Compound	Space group	Case	Functional	Result	expt.
ideal β-cristobalite silicon dioxide	-	uniaxial strain ε = +2.4% along [001]	GGA-PBE	theoretical density 1.911 g/cm³; mean NN distance 1.619 Å; d$_{min}$(O–first shell) 1.619 Å; d$_{max}$ from O to its first coordination shell 1.619 Å; mean strain normal to the load axis -0.975 %	unstrained SiO2 (β-cristobalite, Fd-3m): density = 2.2 g/cm³ (high-temperature form)
Hf$_3$CN$_2$	P2$_1$/m	(001) plane strained biaxially by -2%	PET-OMAD-S (machine-learned potential)	mean atomic volume 11 Å³/atom	-